Compound, Space group, Method, Result
Ba6PSe2Br3, C2/m, r2SCAN+rVV10, unscreened intraband plasma energy 3.22 eV; smallest eigenvalue of the unscreened plasma frequency tensor 3.15 eV; ħω of the lowest plasmon 1.50 eV; spectral width of the transmission window above the plasmon 0.83 eV; solar energy absorption of an opaque layer 66 %; luminous transmittance T_lum for a 10 nm thin film 90 %
Sc6PdAs2S3, "C2/m, No. 12", DFT-r2SCAN, unscreened intraband plasma energy 2.64 eV; smallest eigenvalue of the unscreened plasma frequency tensor 1.97 eV; ħω of the lowest plasmon 17.07 eV; solar energy absorption of an opaque layer 54 %; luminous transmittance T_lum for a 10 nm thin film 46 %; width of the hyperbolic region 0.00 eV
Sc8RuCu2, "C2/m, No. 12", DFT-r2SCAN, unscreened intraband plasma energy 1.29 eV; smallest eigenvalue of the unscreened plasma frequency tensor 1.07 eV; ħω of the lowest plasmon 12.91 eV; solar energy absorption of an opaque layer 47 %; luminous transmittance T_lum for a 10 nm thin film 27 %; width of the hyperbolic region 0.00 eV
Y2Au7Al12, "P-3, No. 147", DFT-r2SCAN, unscreened intraband plasma energy 4.05 eV; smallest eigenvalue of the unscreened plasma frequency tensor 3.45 eV; ħω of the lowest plasmon 14.86 eV; −Re(ε)/Im(ε) at a wavelength of 633 nm 0.17; solar energy absorption of an opaque layer 37 %; luminous transmittance T_lum for a 10 nm thin film 19 %
Nb14RuPt, "Cmmm, No. 65", DFT-r2SCAN, unscreened intraband plasma energy 5.38 eV; smallest eigenvalue of the unscreened plasma frequency tensor 4.74 eV; ħω of the lowest plasmon 11.20 eV; −Re(ε)/Im(ε) at a wavelength of 633 nm 0.42; solar energy absorption of an opaque layer 30 %; luminous transmittance T_lum for a 10 nm thin film 17 %
V6MnGe, "Pm-3, No. 200", DFT-r2SCAN, unscreened intraband plasma energy 3.08 eV; ħω of the lowest plasmon 21.45 eV; −Re(ε)/Im(ε) at a wavelength of 633 nm 0.21; solar energy absorption of an opaque layer 34 %; luminous transmittance T_lum for a 10 nm thin film 16 %; average interband ε₂ between 800 and 2500 nm 69
Cs2In7Bi, "P-4m2, No. 115", DFT-r2SCAN, unscreened intraband plasma energy 3.50 eV; smallest eigenvalue of the unscreened plasma frequency tensor 1.33 eV; ħω of the lowest plasmon 9.22 eV; −Re(ε)/Im(ε) at a wavelength of 633 nm 0.15; solar energy absorption of an opaque layer 43 %; luminous transmittance T_lum for a 10 nm thin film 28 %
SrCa2Cu2Si2, "R-3m, No. 166", DFT-r2SCAN, unscreened intraband plasma energy 2.67 eV; smallest eigenvalue of the unscreened plasma frequency tensor 1.63 eV; ħω of the lowest plasmon 12.47 eV; solar energy absorption of an opaque layer 54 %; luminous transmittance T_lum for a 10 nm thin film 21 %; width of the hyperbolic region 0.00 eV
Sc2AgSn4, "I4/mmm, No. 139", DFT-r2SCAN, unscreened intraband plasma energy 5.41 eV; smallest eigenvalue of the unscreened plasma frequency tensor 4.58 eV; ħω of the lowest plasmon 13.83 eV; −Re(ε)/Im(ε) at a wavelength of 633 nm 0.23; solar energy absorption of an opaque layer 37 %; luminous transmittance T_lum for a 10 nm thin film 20 %
BaCaPt2Zn2, P-3m1, DFT-r2SCAN, unscreened intraband plasma energy 4.24 eV; smallest eigenvalue of the unscreened plasma frequency tensor 2.12 eV; ħω of the lowest plasmon 6.75 eV; −Re(ε)/Im(ε) at a wavelength of 633 nm 0.20; solar energy absorption of an opaque layer 45 %; luminous transmittance T_lum for a 10 nm thin film 33 %
ordered Ba0.5Sr0.5Sn0.5Ge0.5, "Amm2, No. 38", DFT-r2SCAN, unscreened intraband plasma energy 2.26 eV; smallest eigenvalue of the unscreened plasma frequency tensor 1.44 eV; ħω of the lowest plasmon 10.88 eV; solar energy absorption of an opaque layer 61 %; luminous transmittance T_lum for a 10 nm thin film 30 %; width of the hyperbolic region 0.00 eV
PdGa8, "I4/mmm, No. 139", DFT-r2SCAN, unscreened intraband plasma energy 9.21 eV; smallest eigenvalue of the unscreened plasma frequency tensor 8.68 eV; ħω of the lowest plasmon 13.62 eV; −Re(ε)/Im(ε) at a wavelength of 633 nm 1.9; solar energy absorption of an opaque layer 11 %; luminous transmittance T_lum for a 10 nm thin film 12 %
Cu2ZnAl, "P4/mmm, No. 123", DFT-r2SCAN, unscreened intraband plasma energy 8.15 eV; ħω of the lowest plasmon 15.61 eV; solar energy absorption of an opaque layer 30 %; luminous transmittance T_lum for a 10 nm thin film 15 %; width of the hyperbolic region 0.00 eV; average interband ε₂ between 800 and 2500 nm 8.7
WNi4Pt4, "I4/mmm, No. 139", DFT-r2SCAN, unscreened intraband plasma energy 4.54 eV; smallest eigenvalue of the unscreened plasma frequency tensor 4.10 eV; −Re(ε)/Im(ε) at a wavelength of 633 nm 0.23; solar energy absorption of an opaque layer 31 %; luminous transmittance T_lum for a 10 nm thin film 11 %; width of the hyperbolic region 0.00 eV
CaY3Zr2N6, C2/m, DFT-r2SCAN, unscreened intraband plasma energy 3.81 eV; smallest eigenvalue of the unscreened plasma frequency tensor 3.25 eV; ħω of the lowest plasmon 1.46 eV; spectral width of the transmission window above the plasmon 0.70 eV; solar energy absorption of an opaque layer 63 %; luminous transmittance T_lum for a 10 nm thin film 75 %
Ba2CuAu4Ga3, P-4m2, DFT-r2SCAN, unscreened intraband plasma energy 4.46 eV; smallest eigenvalue of the unscreened plasma frequency tensor 3.68 eV; ħω of the lowest plasmon 10.03 eV; −Re(ε)/Im(ε) at a wavelength of 633 nm 0.48; solar energy absorption of an opaque layer 35 %; luminous transmittance T_lum for a 10 nm thin film 28 %
YIrAl, "Pbcm, No. 57", DFT-r2SCAN, unscreened intraband plasma energy 3.48 eV; smallest eigenvalue of the unscreened plasma frequency tensor 2.06 eV; ħω of the lowest plasmon 16.21 eV; solar energy absorption of an opaque layer 47 %; luminous transmittance T_lum for a 10 nm thin film 24 %; width of the hyperbolic region 0.00 eV
Y3Te2S, "P-3m1, No. 164", r2SCAN+rVV10, unscreened intraband plasma energy 3.93 eV; smallest eigenvalue of the unscreened plasma frequency tensor 3.54 eV; ħω of the lowest plasmon 16.41 eV; −Re(ε)/Im(ε) at a wavelength of 633 nm 0.44; solar energy absorption of an opaque layer 47 %; luminous transmittance T_lum for a 10 nm thin film 64 %
TiPd2Au, "P4/mmm, No. 123", DFT-r2SCAN, unscreened intraband plasma energy 4.10 eV; smallest eigenvalue of the unscreened plasma frequency tensor 4.02 eV; ħω of the lowest plasmon 9.76 eV; solar energy absorption of an opaque layer 45 %; luminous transmittance T_lum for a 10 nm thin film 17 %; width of the hyperbolic region 0.00 eV
Nb3Co4B7, "Cmcm, No. 63", DFT-r2SCAN, unscreened intraband plasma energy 2.27 eV; smallest eigenvalue of the unscreened plasma frequency tensor 2.02 eV; ħω of the lowest plasmon 23.39 eV; solar energy absorption of an opaque layer 43 %; luminous transmittance T_lum for a 10 nm thin film 21 %; width of the hyperbolic region 0.00 eV
EuYbSi4N7, "P63mc, No. 186", DFT-r2SCAN, unscreened intraband plasma energy 0.46 eV; smallest eigenvalue of the unscreened plasma frequency tensor 0.07 eV; ħω of the lowest plasmon 19.84 eV; solar energy absorption of an opaque layer 84 %; luminous transmittance T_lum for a 10 nm thin film 91 %; width of the hyperbolic region 0.00 eV
La2SiP, "Cmcm, No. 63", r2SCAN+rVV10, unscreened intraband plasma energy 2.30 eV; smallest eigenvalue of the unscreened plasma frequency tensor 1.60 eV; ħω of the lowest plasmon 12.66 eV; solar energy absorption of an opaque layer 60 %; luminous transmittance T_lum for a 10 nm thin film 39 %; width of the hyperbolic region 0.00 eV
PdInSn2, P21/m, DFT-r2SCAN, unscreened intraband plasma energy 5.88 eV; smallest eigenvalue of the unscreened plasma frequency tensor 5.53 eV; ħω of the lowest plasmon 12.72 eV; −Re(ε)/Im(ε) at a wavelength of 633 nm 0.64; solar energy absorption of an opaque layer 27 %; luminous transmittance T_lum for a 10 nm thin film 15 %
ZrVP, "P4/nmm, No. 129", DFT-r2SCAN, unscreened intraband plasma energy 3.75 eV; smallest eigenvalue of the unscreened plasma frequency tensor 3.00 eV; ħω of the lowest plasmon 19.73 eV; solar energy absorption of an opaque layer 42 %; luminous transmittance T_lum for a 10 nm thin film 20 %; width of the hyperbolic region 0.00 eV